1. Mn2SiMoC4 in P3m1, trigonal: PBEsol formation energy 0.35 eV per atom
2. Cd2Sc in P6/mmm, hexagonal: PET-OMAD-S (machine-learned potential) formation energy -0.29 eV per atom
3. SnThLi2Se4 in P2/m, monoclinic: PET-MAD-S 1.6 (machine-learned potential) formation energy -1.40 eV per atom
4. Pt8TaHf3 in Immm, orthorhombic: PBEsol formation energy -0.96 eV per atom
5. AuFe4Zr in F-43m, cubic: HSE06 formation energy -0.13 eV per atom
6. AgAl4Si in P4/mmm: SCAN+rVV10 formation energy 0.02 eV per atom
7. CdMg2S2Se in R3m: PBEsol formation energy -1.11 eV per atom
8. Y10BC in C2/m, monoclinic: PBEsol formation energy -0.04 eV per atom